Q: What does evGW0 from r²SCAN give for TlMg2SbO6 [R3]?
A: The Eg^dir (evGW₀) is 3.59 eV.

Q: What does phonons alone in PBEsol, with the spins held in order, at 300 K give for Fe3Co4Si [Im-3m]?
A: The resistivity due to electron-phonon scattering at 300 K is 9.48 μΩ cm and the phonon-limited electron mean free path at 300 K is 16.9 nm.

Task: estimate the r²SCAN+U+rVV10 result for nickel orthotitanate (Ni2TiO4) [Fd-3m, cubic].
Answer: highest magnetic moment on any atom 1.69 Bohr magnetons, magnetic polarization J 0.65 T and magnetic energy difference ΔE = E_other − EFM (lowest-energy other order) 1 meV per magnetic atom

Task: estimate the r²SCAN+U result for Mo2MgO4 [Fd-3m, cubic].
Answer: enthalpy of formation -2.25 eV/atom

In experiments on ScB12 (tetragonal, I4/mmm), the density is 2.89 g/cm³ (X-ray density from cell).
Task: estimate the r2SCAN result for scandium dodecaboride (ScB12) [I-42m, tetragonal].
Answer: density 2.88 g/cm3, energy of cohesion 6.25 eV/atom and DOS at the Fermi level 0.087 per eV per atom

Task: estimate the r²SCAN+U result for TaVO5 [P4/n].
Answer: density 5.70 g/cm3 and formation energy with respect to competing phases 25 meV/atom

Q: What does r2SCAN give for Li2Si [Pnma, orthorhombic]?
A: The total magnetic moment per atom is 0.00 μB per atom.

Q: What does derived from AMSET without the carriers' screening of phonons (r²SCAN's bands fitted to HSE06's, with spin-orbit coupling), and from the phonons' Boltzmann equation (r²SCAN) give for HfCuTlS3 [Cmcm, orthorhombic] (temperature: 300)?
A: The ZT_max (n-type, T = 900 K, κph scaled from 300 K) is 1.70.

Task: estimate the r2SCAN result for BeOsYB [Pna2_1, orthorhombic] (temperature: 300).
Answer: largest principal value of the r2SCAN BTE lattice thermal conductivity tensor at 300 K 18.36 W m-1 K-1, isotropic average of the lattice thermal conductivity tensor at 300 K without isotopic disorder (phonon Boltzmann equation, r2SCAN meta-GGA) 17.18 W m-1 K-1, four-phonon (4ph) share of scattering among the phonons responsible for heat transport at 300 K from the Peierls–Boltzmann equation in r2SCAN 6.0 %, phonon mean-free-path at a normalised accumulated thermal conductivity of 0.5 at 300 K (Peierls–Boltzmann equation, r²SCAN) 84.4 nm, lattice thermal conductivity along the a axis at 300 K from the Boltzmann transport equation with r2SCAN 18.36 W m-1 K-1 and lattice thermal conductivity along the b axis at 300 K (BTE, r2SCAN) 14.87 W m-1 K-1

Task: estimate the r2SCAN result for AlGe2Si2As(11-20) [P3m1, trigonal].
Answer: ionization energy 5.05 eV

Q: What does G0W0 from r²SCAN give for rhombohedral aluminum carbide [R-3m, rhombohedral]?
A: The computed lowest direct G₀W₀ quasiparticle gap including SOC is 3.12 eV and the computed offset of the smallest direct gap above the band gap in G0W0 with SOC is 0.72 eV.

Task: estimate the r²SCAN+rVV10 result for ZnRh2Te4 [Fd-3m].
Answer: shear modulus μ 34 GPa and Young's modulus (Y) 89 GPa

Task: estimate the PBEsol result for LaDyZn2Ga2 [P3m1] (remark: 4f moments left out).
Answer: total magnetic moment per atom 0.00 μB per atom

Q: What does r2SCAN give for a (0001)-oriented surface of sodium iodide (NaI) [P6_3/mmc, hexagonal]?
A: The surface energy γ is 0.10 J/m^2.

Task: estimate the r²SCAN+rVV10 result for Mg2AlSbN4 [I-4] (temperature: 300).
Answer: κL along c at 300 K (r2SCAN-BTE) 55.35 W m-1 K-1

Q: What does r2SCAN give for NbCrMnO6 [P312, trigonal]?
A: The highest magnetic moment on any atom is 2.40 Bohr magnetons, the magnetic polarization J is 0.00 T and the magnetic energy difference ΔE = E_other − EFM (lowest-energy other order) is -52 meV per magnetic atom.

Q: What does HSE06, on the structure from r²SCAN+U give for FeTlF4 [P2_1/m, monoclinic]?
A: The high-frequency dielectric constant is 2.86.

Q: What does r2SCAN give for Sc4Lu2SiS5 [Cmcm, orthorhombic]?
A: The bulk modulus is 97 GPa.

Task: estimate the r²SCAN+rVV10 result for SnPb2GeTe4 [Cm, monoclinic].
Answer: enthalpy of formation -0.31 eV/atom

Q: What does r2SCAN give for Mn2MgNaGeAs [P4mm, tetragonal]?
A: The highest magnetic moment on any atom is 3.79 Bohr magnetons, the magnetic polarization J is 0.00 T, the absolute value of the spin polarization at EF is 0.00 % and the magnetic energy difference ΔE = E_other − EFM (lowest-energy other order) is -299 meV per magnetic atom.

Q: What does r2SCAN give for TcReO6 [Fm-3m, cubic]?
A: The enthalpy of formation is -1.63 eV/atom.

Q: What does r2SCAN give for Rb3As4OBr4Cl2F7 [P1, triclinic]?
A: The cell volume per atom is 28.1 Å³ per atom.

Q: What does HSE06 give for scandium tellurate (Sc2TeO6) [P4_2/mnm, tetragonal]?
A: The computed energy band gap is 4.35 eV.

Q: What does G0W0 from r²SCAN give for InTe2 [P-3m1, trigonal] (start: r²SCAN)?
A: The hot-electron lifetime at 2 eV (G0W0) is 6.7 fs, the G₀W₀ IMFP for 2 eV electrons is 4.3 nm, the τh at 2 eV (G₀W₀) is 3.2 fs, the hole λ_inel (2 eV, G₀W₀) is 2.8 nm and the G₀W₀ IMFP for 5 eV electrons is 2.6 nm.

Task: estimate the anisotropic Eliashberg theory in PBEsol result for Ta5TmB12 [Pmmm, orthorhombic].
Answer: anisotropic Eliashberg Tc 4.1 K

Task: estimate the HSE06 result for Mg2HgTe3 [I-4m2].
Answer: minimum vertical separation between the two lowest conduction bands near the CBM (HSE06, up to 5 eV) 1.60 eV and larger of the average electron and hole effective masses in HSE06 0.71 m_0

Q: What does linear response in r²SCAN give for Y2Sc2Zr2BeB11 [P-6m2] (spin-orbit: if heavy)?
A: The electron-phonon interaction constant λ is 0.39.

Task: estimate the DD-RSH-CAM with spin-orbit coupling result for In3AsSe3 [Cm, monoclinic].
Answer: computed Eg^dir − Eg (DD-RSH-CAM) 0.00 eV

Task: estimate the Boltzmann equation in r²SCAN+rVV10 result for SnGe2Te3 [P3m1, trigonal] (temperature: 300).
Answer: κl,avg (300 K, phonon BTE, r2SCAN) 1.87 W m-1 K-1, r2SCAN BTE phonon thermal conductivity κph in the direction of poorest heat conduction at 300 K 1.29 W m-1 K-1, lattice thermal conductivity anisotropy ratio κ_max/κ_min at 300 K (BTE, r2SCAN) 1.67, mean ratio of phonon line width to phonon frequency at 300 K (DFT-BTE, r2SCAN) 2.30 % and r2SCAN BTE coherent share of κ_lat at 300 K 10.00 %

Task: estimate the r2SCAN result for Pt2SrS3 [P4_12_12, tetragonal].
Answer: total magnetic moment per atom 0.00 μB per atom

Task: estimate the r²SCAN+rVV10 result for SnIn2CdP4 [I-42m, tetragonal].
Answer: cell volume per atom 25.4 Å³ per atom

Task: estimate the r2SCAN result for Tc2CrC2 [P6_3/mmc, hexagonal].
Answer: density 8.97 g/cm3, formation energy with respect to competing phases 49 meV/atom, energy of cohesion 6.25 eV/atom and DOS at the Fermi level 0.41 per eV per atom